At the AMSET without the carriers' screening of phonons (r2SCAN's bands fitted to HSE06's, with spin-orbit coupling) level, LaGaSe2 [Pm, No. 6] shows a μn at room temperature from AMSET of 64 cm2/V·s, a peak n-type thermoelectric power factor S²σ at room temperature from AMSET of 7.3 μW/(cm K²), an AMSET thermopower at n = 10¹⁹ cm⁻³ and T = 300 K of -255 μV/K, a peak n-type ZT at room temperature with an assumed lattice thermal conductivity of 0.19, an electron mobility μe at room temperature along the second-highest-mobility axis (AMSET) of 67 cm2/V·s and a polar optical phonon scattering rate of electrons in the pure crystal at room temperature of 58.8 per ps. At the AMSET without the carriers' screening of phonons (r2SCAN's bands fitted to HSE06's, with spin-orbit coupling) level, Nb2Ni3Se8 [Pbam, No. 55] (temperature: 300, bands: hse06, carriers: electrons, doping: 19) shows a μn at room temperature from AMSET of 364 cm2/V·s, an electron mobility μe at room temperature along the second-highest-mobility axis (AMSET) of 292 cm2/V·s, a relative contribution of polar optical phonons to electron scattering in the pure crystal at room temperature of 90 %, a polar optical phonon scattering rate of electrons in the pure crystal at room temperature of 9.4 per ps, an electron mobility at n = 10¹⁹ cm⁻³ and 300 K (AMSET) of 178 cm2/V·s and an electron conductivity σn at room temperature (10¹⁹ electrons/cm³, AMSET) of 285 S/cm. At the AMSET without the carriers' screening of phonons (r2SCAN's bands fitted to HSE06's, with spin-orbit coupling) level, Bi2ScS4Cl [C2/m, No. 12] shows a μn at room temperature from AMSET of 52 cm2/V·s, a peak n-type thermoelectric power factor S²σ at room temperature from AMSET of 1.8 μW/(cm K²), an AMSET thermopower at n = 10¹⁹ cm⁻³ and T = 300 K of -165 μV/K, a peak n-type ZT at room temperature with an assumed lattice thermal conductivity of 0.05, an electron mobility μe at room temperature along the second-highest-mobility axis (AMSET) of 48 cm2/V·s and a polar optical phonon scattering rate of electrons in the pure crystal at room temperature of 87.8 per ps. According to AMSET in r2SCAN with spin-orbit coupling, MgGa2SiN4 [Pmn21] (temperature: 300, carriers: electrons, doping: 19) has a μn at room temperature from AMSET of 639 cm2/V·s, an AMSET thermopower at n = 10¹⁹ cm⁻³ and T = 300 K of -133 μV/K and a peak n-type thermoelectric power factor S²σ at room temperature from AMSET of 5.7 μW/(cm K²). According to AMSET without the carriers' screening of phonons (r2SCAN's bands fitted to HSE06's, with spin-orbit coupling), AgInTeSe [I212121] (temperature: 300, bands: hse06, carriers: electrons, doping: 19) has a μn at room temperature from AMSET of 994 cm2/V·s, an electron mobility μe at room temperature along the second-highest-mobility axis (AMSET) of 997 cm2/V·s, a relative contribution of polar optical phonons to electron scattering in the pure crystal at room temperature of 95 %, a polar optical phonon scattering rate of electrons in the pure crystal at room temperature of 17.1 per ps, an electron mobility at n = 10¹⁹ cm⁻³ and 300 K (AMSET) of 425 cm2/V·s and an electron conductivity σn at room temperature (10¹⁹ electrons/cm³, AMSET) of 682 S/cm. At the AMSET without the carriers' screening of phonons (r2SCAN's bands fitted to HSE06's, with spin-orbit coupling) level, chalcopyrite CuAlS2 [I-42d] shows a μn at room temperature from AMSET of 310 cm2/V·s, a peak n-type thermoelectric power factor S²σ at room temperature from AMSET of 9.7 μW/(cm K²), an AMSET thermopower at n = 10¹⁹ cm⁻³ and T = 300 K of -214 μV/K, a peak n-type ZT at room temperature with an assumed lattice thermal conductivity of 0.21, an electron mobility μe at room temperature along the second-highest-mobility axis (AMSET) of 345 cm2/V·s and a polar optical phonon scattering rate of electrons in the pure crystal at room temperature of 14.3 per ps. According to AMSET without the carriers' screening of phonons (r2SCAN's bands fitted to HSE06's, with spin-orbit coupling), Ga2GeTe [I-42d, No. 122] has a μn at room temperature from AMSET of 6347 cm2/V·s, a peak n-type thermoelectric power factor S²σ at room temperature from AMSET of 8.9 μW/(cm K²), an AMSET thermopower at n = 10¹⁹ cm⁻³ and T = 300 K of -65 μV/K, a peak n-type ZT at room temperature with an assumed lattice thermal conductivity of 0.23, an electron mobility μe at room temperature along the second-highest-mobility axis (AMSET) of 6093 cm2/V·s and a polar optical phonon scattering rate of electrons in the pure crystal at room temperature of 4.2 per ps. According to AMSET in r2SCAN with spin-orbit coupling, Ca6SnO8 [Fm-3m, No. 225] (temperature: 300, carriers: electrons, doping: 19) has a μn at room temperature from AMSET of 103 cm2/V·s, an AMSET thermopower at n = 10¹⁹ cm⁻³ and T = 300 K of -154 μV/K and a peak n-type thermoelectric power factor S²σ at room temperature from AMSET of 3.5 μW/(cm K²). According to AMSET (r2SCAN's bands fitted to HSE06's, with spin-orbit coupling), ordered ZnSe0.75S0.25 [I-42m, No. 121] (temperature: 300, bands: hse06, carriers: electrons, doping: 19) has a μn at room temperature from AMSET of 389 cm2/V·s, an electron mobility μe at room temperature along the second-highest-mobility axis (AMSET) of 375 cm2/V·s, a relative contribution of polar optical phonons to electron scattering in the pure crystal at room temperature of 97 %, a polar optical phonon scattering rate of electrons in the pure crystal at room temperature of 27.6 per ps, an electron mobility at n = 10¹⁹ cm⁻³ and 300 K (AMSET) of 321 cm2/V·s and an electron conductivity σn at room temperature (10¹⁹ electrons/cm³, AMSET) of 514 S/cm.